DFT results

According to RPBE on rescaled r2SCAN geometries, a self-supporting film (orientation (111), thickness 1.15 nm) of cubic aluminum (No. 225) (thickness: 5 atomic layers, adsorbate: N (ordered, top side only), coverage: 7.3 atoms/nm²) (remark: this method missed its lab check on elements' work functions) has a work function Φ averaged over both faces of 3.65 eV.
At the rev-vdW-DF2 level, OH adlayer on Si-terminated TiSi<sub>2</sub> (C54) (111) (surface cell area 1.36 nm²) (remark: the surface itself rearranges; may be far too high, as forms that rebuild the surface were set aside) shows a φ (coverage 8.8 nm⁻²) of 3.46 eV, a mean Bader partial charge summed over each adsorbate, at 8.8 adsorbates per square nanometer of -0.82 e, a φ (coverage 11.0 nm⁻²) of 3.71 eV, a mean Bader partial charge summed over each adsorbate, at 11.0 adsorbates per square nanometer of -0.81 e, a φ (coverage 13.2 nm⁻²) of 4.01 eV and a mean Bader partial charge summed over each adsorbate, at 13.2 adsorbates per square nanometer of -0.81 e.
According to PBEsol on rescaled r2SCAN geometries, an isolated [001] nanowire with a diameter of 0.47 nm, made of orthorhombic nickel monosilicide (No. 62) (8-atom Ni<sub>4</sub>Si<sub>4</sub> repeat unit) (remark: this method missed its lab check on elements' work functions) has a work function of 4.68 eV.
At the r2SCAN+rVV10 level, pseudomorphic rhodium on molybdenum (100) (2-layer film) (remark: the slab's magnetism may be an artefact; a stack has a lower form in a 2×2 cell) shows a work function Φ of 4.63 eV, a d<sub>min</sub> between first-ML atoms and substrate Mo of 2.54 angstrom, a Bader atomic charge averaged over the first layer of -0.46 e, an abs(μ<sub>spin</sub>) per atom (Hirshfeld, top layer) of 0.33 Bohr magnetons and a top-layer d-band center, ε<sub>d</sub> − E<sub>F</sub> of -1.44 eV.